Calculated properties

LAK gives open-framework elemental silicon (Si24) (shear strain of +2.25% between the [010] and [100] directions) an energy relative to the unstrained cell of 2.011 meV/atom and a shear stress of 1.312 GPa.

PET-OMat-S (machine-learned potential) predicts that Zn2VSe4 in I-4 (+1.2% biaxial strain in the (001) plane) has an energy relative to the unstrained cell of 1.003 meV/atom and a mean in-plane stress, positive in tension of 0.531 GPa.

PET-OMat-S (machine-learned potential) gives InGa2 in I4/mmm, #139 ((001) plane strained biaxially by +3%) an energy relative to the unstrained cell of 5.443 meV/atom and a mean in-plane stress, positive in tension of 1.299 GPa.

PET-OMat-S (machine-learned potential) predicts that Li2CdSiTe4 in I-42m (-1.5% uniaxial strain along [001]) has an energy relative to the unstrained cell of 0.592 meV/atom and a uniaxial stress, positive in tension of -0.404 GPa.

r2SCAN gives N-Nb2O5 in C2/m (-1% biaxial strain in the (001) plane) an energy relative to the unstrained cell of 3.582 meV/atom and a mean in-plane stress, positive in tension of -4.074 GPa.

r2SCAN gives La2YScO6 in P-6m2, #187 (uniaxially strained by -3% along [0001], zero transverse strain) an energy relative to the unstrained cell of 20.04 meV/atom and a uniaxial stress, positive in tension of -10.82 GPa.

PET-MAD-S 1.6 (machine-learned potential) gives Cd2Zn4STe2Se3 in Cm (-3% biaxial strain in the (001) plane, other dimensions held) an energy relative to the unstrained cell of 19.48 meV/atom and a mean in-plane stress, positive in tension of -4.263 GPa.

r2SCAN gives Ba2Bi2O5 in Ima2, #46 ((001) plane strained biaxially by -3%) an energy relative to the unstrained cell of 16.28 meV/atom and a mean in-plane stress, positive in tension of -4.396 GPa.

SOGGA gives Fe2Pd3Pt2Ni in Amm2 (-4.5% uniaxial strain along [010]) (remark: doubtful) an energy relative to the unstrained cell of 29.07 meV/atom.

PBEsol gives bismuth nickel oxide in R3c, #161 (+1% uniaxial deformation along [0001]) an energy relative to the unstrained cell of 0.355 meV/atom and a uniaxial stress, positive in tension of 1.233 GPa.

SevenNet-0 (machine-learned potential) predicts that Pb4MgS3Se2 in I4mm, #107 (shear strain of +1.5% between the [100] and [001] directions) has an energy relative to the unstrained cell of 0.032 meV/atom and a shear stress of 0.117 GPa.

PBEsol gives Hg3SSe2 in P3m1, #156 (uniaxially strained by +2% along [0001], zero transverse strain) an energy relative to the unstrained cell of 2.864 meV/atom and a uniaxial stress, positive in tension of 1.679 GPa.

MACE-MPA-0 (machine-learned potential) predicts that Zr4HfSiN2 in P-6m2 (+1.2% biaxial strain in the (0001) plane) has an energy relative to the unstrained cell of 3.839 meV/atom and a mean in-plane stress, positive in tension of 3.056 GPa.

PET-OMat-S (machine-learned potential) gives Sc4NiPt3Cu4Sn4 in P-43m (+3% biaxial strain in the (001) plane, other dimensions held) an energy relative to the unstrained cell of 21.33 meV/atom and a mean in-plane stress, positive in tension of 6.236 GPa.

PBEsol gives cubic SrTiO3 in Pm-3m (+2.4% biaxial strain in the (111) plane) an energy relative to the unstrained cell of 15.36 meV/atom and a mean in-plane stress, positive in tension of 8.404 GPa.

PET-OMat-S (machine-learned potential) predicts that Mo2W2PdPt7 in Pmm2, #25 ((001) plane strained biaxially by -1.5%) has an energy relative to the unstrained cell of 11.55 meV/atom and a mean in-plane stress, positive in tension of -8.113 GPa.

PET-OMat-S (machine-learned potential) gives PdPt3Se8 in R-3, #148 ((0001) plane strained biaxially by +1.6%) an energy relative to the unstrained cell of 1.842 meV/atom and a mean in-plane stress, positive in tension of 0.943 GPa.

PET-OMAD-S (machine-learned potential) gives PdGa5 in I4/mcm (+2.25% shear strain between [110] and [001]) an energy relative to the unstrained cell of 0.556 meV/atom and a shear stress of 0.473 GPa.

r2SCAN gives Cd5MgSe4Te2 in P3m1 (-0.8% uniaxial strain along [11-20]) an energy relative to the unstrained cell of 0.305 meV/atom and a uniaxial stress, positive in tension of -0.335 GPa.

PET-MAD-S 1.6 (machine-learned potential) predicts that BaSrAgCuO4 in Pmmm, #47 (shear strain of +2.4% between the [100] and [001] directions) has an energy relative to the unstrained cell of 0.974 meV/atom and a shear stress of 0.895 GPa.

PET-OMat-S (machine-learned potential) predicts that Pd20AgAu3 in I4/mmm, #139 (uniaxially strained by +2.4% along [110], zero transverse strain) has an energy relative to the unstrained cell of 4.726 meV/atom and a uniaxial stress, positive in tension of 3.897 GPa.

r2SCAN+D3(BJ) predicts that LiAg2PCl6 in R3, #146 ((0001) plane strained biaxially by -3%) has an energy relative to the unstrained cell of 3.663 meV/atom and a mean in-plane stress, positive in tension of -0.595 GPa.

SevenNet-l3i5 (machine-learned potential) gives Hf2Zr3N4 in P-3m1 (+3% biaxial strain in the (0001) plane, other dimensions held) an energy relative to the unstrained cell of 38.10 meV/atom and a mean in-plane stress, positive in tension of 14.23 GPa.

PET-OMAD-S+D3(BJ) (machine-learned potential) gives Al2SeSCl2 in Pm, #6 (-2.4% uniaxial deformation along [010]) an energy relative to the unstrained cell of 3.171 meV/atom and a uniaxial stress, positive in tension of -1.872 GPa.

GFN1-xTB (tight binding) gives Sn4CSi3 in Amm2 (+1% biaxial strain in the (001) plane, other dimensions held) an energy relative to the unstrained cell of 2.501 meV/atom and a mean in-plane stress, positive in tension of 1.679 GPa.

MACE-MPA-0 (machine-learned potential) predicts that PbSn4HgSe6 in P2/m, #10 (+3% (010) biaxial strain, out-of-plane dimension fixed) has an energy relative to the unstrained cell of 14.33 meV/atom and a mean in-plane stress, positive in tension of 2.571 GPa.

r2SCAN+rVV10 predicts that ScGe2SbTe5 in P3m1, #156 ((0001) plane strained biaxially by -2%) has an energy relative to the unstrained cell of 7.067 meV/atom and a mean in-plane stress, positive in tension of -1.954 GPa.

SevenNet-0 (machine-learned potential) gives Cu3Pd3In2SnSb in Pm, #6 ((001) plane strained biaxially by +1.5%) an energy relative to the unstrained cell of 2.517 meV/atom and a mean in-plane stress, positive in tension of 1.444 GPa.

MACE-MPA-0 (machine-learned potential) predicts that VMn2GaO6 in R3, #146 ((0001) plane strained biaxially by -1.6%) has an energy relative to the unstrained cell of 5.255 meV/atom and a mean in-plane stress, positive in tension of -4.957 GPa.

MACE-MPA-0 (machine-learned potential) gives orthorhombic caesium lead bromide (-1.6% uniaxial deformation along [010]) an energy relative to the unstrained cell of 0.590 meV/atom and a uniaxial stress, positive in tension of -0.288 GPa.

MACE-MPA-0+D3(BJ) (machine-learned potential) predicts that silver(I) tricyanomethanide in Ima2, #46 (+1.6% (010) biaxial strain, out-of-plane dimension fixed) has an energy relative to the unstrained cell of 2.760 meV/atom and a mean in-plane stress, positive in tension of 1.774 GPa.

PET-MAD-S 1.6 (machine-learned potential) predicts that zinc tantalate in C2, #5 ((001) plane strained biaxially by -2.4%) has an energy relative to the unstrained cell of 10.53 meV/atom and a mean in-plane stress, positive in tension of -5.600 GPa.